Calculated properties

Calculations on the neutral Ga_Al defect in Ga₂AlSb₃ (space group Cm) (30-atom cell) with DFT-r2SCAN yield a mean outward NN displacement Δr around the defect of -0.012 Å and a max. displacement of host atoms of 0.013 Å. Calculations on a neutral Al vacancy in Zr2AlN (space group P63/mmc) (32-atom cell) with DFT-PBEsol yield a mean outward NN displacement Δr around the defect of -0.016 Å and a max. displacement of host atoms of 0.068 Å. With DFT-PBE, we obtain for the neutral V_Ti defect in Hf₂TiC₃ (space group P-3m1) (24-atom cell) a mean outward NN displacement Δr around the defect of 0.087 Å and a max. displacement of host atoms of 0.088 Å. Calculations on the neutral V_C defect in ZrHfCN (space group P4/mmm) (32-atom cell) with DFT-PBEsol yield a mean outward NN displacement Δr around the defect of 0.079 Å and a max. displacement of host atoms of 0.082 Å. Calculations on the neutral Se_Te defect (site 6 of 8) in Bi₅SbSeTe₈ (space group P1) (30-atom cell) with PBE+D3(BJ) yield a mean outward NN displacement Δr around the defect of -0.049 Å and a max. displacement of host atoms of 0.059 Å. Calculations on the neutral V_N defect (next to 3 Ge and 1 Zn) in zinc germanium nitride (space group R3m) (28-atom cell) with DFT-PBE yield a mean outward NN displacement Δr around the defect of -0.020 Å and a max. displacement of host atoms of 0.062 Å. Calculations on the neutral V_Mg defect in ordered Cd₀.₅Mg₀.₅Te (space group P3m1) (36-atom cell) with DFT-PBEsol yield a mean outward NN displacement Δr around the defect of -0.250 Å and a max. displacement of host atoms of 0.296 Å. With DFT-PBE, we obtain for the neutral V_C defect in Ge₃C (space group P3m1) (36-atom cell) a mean outward NN displacement Δr around the defect of -0.244 Å and a max. displacement of host atoms of 1.535 Å. With rev-vdW-DF2, we obtain for the neutral V_S defect (next to 3 Mo) in ordered W₀.₅Mo₀.₅STe (space group P3m1) (24-atom cell) a mean outward NN displacement Δr around the defect of -0.018 Å and a max. displacement of host atoms of 0.049 Å. With DFT-PBEsol, we obtain for a neutral N vacancy (site 1 of 3) in Ga5AlN5P (space group R3) (24-atom cell) a mean outward NN displacement Δr around the defect of -0.003 Å and a max. displacement of host atoms of 0.352 Å. Calculations on the neutral In_Li defect (next to 4 In and 4 Li) in Li₂NiIn (space group F-43m) (32-atom cell) with DFT-PBEsol yield a mean outward NN displacement Δr around the defect of 0.114 Å and a max. displacement of host atoms of 0.135 Å. Calculations on the neutral Hf_Zr defect in ordered Hf₀.₂₅Ti₀.₂₅Zr₀.₅O₂ (space group I-42m) (48-atom cell) with DFT-r2SCAN yield a mean outward NN displacement Δr around the defect of -0.011 Å and a max. displacement of host atoms of 0.011 Å. Calculations on a neutral S vacancy in Ti2ZrSSe5 (space group P3m1) (36-atom cell) with PBE+D3(BJ) yield a mean outward NN displacement Δr around the defect of 0.019 Å and a max. displacement of host atoms of 0.038 Å. Calculations on the neutral Mg_Zn defect in ordered Mg₀.₂₅Cd₀.₅Zn₀.₂₅Se (space group I-4) (32-atom cell) with DFT-PBE yield a mean outward NN displacement Δr around the defect of 0.079 Å and a max. displacement of host atoms of 0.081 Å. Calculations on the neutral V_Sn defect in NiAs-type SnCu (32-atom cell) with DFT (LDA) yield a mean outward NN displacement Δr around the defect of 0.049 Å and a max. displacement of host atoms of 0.082 Å. Calculations on a neutral Nb vacancy in TaNbS2Te2 (space group P-6m2) (24-atom cell) with PBE+D3(BJ) yield a mean outward NN displacement Δr around the defect of -0.045 Å and a max. displacement of host atoms of 0.093 Å. With PBE+D3(BJ), we obtain for the neutral Te_Mo defect in MoVS₂Te₂ (space group P3m1) (24-atom cell) a mean outward NN displacement Δr around the defect of 0.220 Å and a max. displacement of host atoms of 0.305 Å. With DFT-r2SCAN, we obtain for the neutral V_Se defect in ordered PbSe₀.₅Te₀.₅ (space group P4mm) (32-atom cell) a mean outward NN displacement Δr around the defect of -0.047 Å and a max. displacement of host atoms of 0.543 Å. Calculations on a neutral Zn vacancy in CuZnO2 (space group P3m1) (36-atom cell) with DFT-PBEsol yield a mean outward NN displacement Δr around the defect of 0.210 Å and a max. displacement of host atoms of 0.398 Å. Calculations on the neutral V_Zr defect (site 2 of 2) in ordered Hf₀.₂Zr₀.₄Ti₀.₄N (space group Cm) (30-atom cell) with DFT-r2SCAN yield a mean outward NN displacement Δr around the defect of 0.071 Å and a max. displacement of host atoms of 0.212 Å. With DFT-PBE, we obtain for a neutral Cs vacancy (12-fold site) in Cs3ScV2O8 (space group P-3m1) (28-atom cell) a mean outward NN displacement Δr around the defect of 0.124 Å and a max. displacement of host atoms of 0.371 Å. With DFT-PBEsol, we obtain for the neutral V_N defect (next to 3 Al and 1 Ga) in In₂GaAl₃N₆ (space group Cm) (36-atom cell) a mean outward NN displacement Δr around the defect of 0.051 Å and a max. displacement of host atoms of 0.096 Å. Calculations on the neutral V_S defect (site 1 of 6) in PdTaNbS₆ (space group Cm) (27-atom cell) with r2SCAN+D3(BJ) yield a mean outward NN displacement Δr around the defect of 0.125 Å and a max. displacement of host atoms of 0.294 Å. With DFT-PBE, we obtain for the neutral Cd_Cu defect in half-Heusler CdCuSb (24-atom cell) a mean outward NN displacement Δr around the defect of 0.137 Å and a max. displacement of host atoms of 0.153 Å. With DFT-PBEsol, we obtain for a neutral N vacancy (site 1 of 8) in Sn2GeSi3N8 (space group Pm) (28-atom cell) a mean outward NN displacement Δr around the defect of -0.106 Å and a max. displacement of host atoms of 0.479 Å. Calculations on the neutral V_Sb defect (site 1 of 6) in ordered Ga₀.₅Al₀.₅Sb (space group P3m1) (36-atom cell) with DFT (LDA) yield a mean outward NN displacement Δr around the defect of -0.557 Å and a max. displacement of host atoms of 0.950 Å. With DFT-PBE, we obtain for the neutral Pt_Ca defect in CaPt₃O₄ (space group Pm-3n) (32-atom cell) a mean outward NN displacement Δr around the defect of 0.069 Å and a max. displacement of host atoms of 0.408 Å. With DFT-r2SCAN, we obtain for the neutral Si_W defect (site 2 of 3) in WSiC₂ (space group P3m1) (48-atom cell) a mean outward NN displacement Δr around the defect of -0.157 Å and a max. displacement of host atoms of 0.163 Å. Calculations on the neutral V_B defect in GaBNSb (space group R3m) (28-atom cell) with rev-vdW-DF2 yield a mean outward NN displacement Δr around the defect of 0.136 Å and a max. displacement of host atoms of 0.189 Å. With DFT-PBEsol, we obtain for a neutral Ga-on-Al antisite in In3Al2GaN6 (space group P31m) (36-atom cell) a mean outward NN displacement Δr around the defect of 0.049 Å and a max. displacement of host atoms of 0.049 Å. With DFT-PBEsol, we obtain for the neutral V_Na defect in Na₂LiN₃O₆ (space group Cm) (24-atom cell) a mean outward NN displacement Δr around the defect of 0.175 Å and a max. displacement of host atoms of 0.901 Å. Calculations on the neutral V_Se defect in ordered RbLiSe₀.₅S₀.₅ (space group P2₁/m) (24-atom cell) with DFT-r2SCAN yield a mean outward NN displacement Δr around the defect of 0.040 Å and a max. displacement of host atoms of 0.083 Å.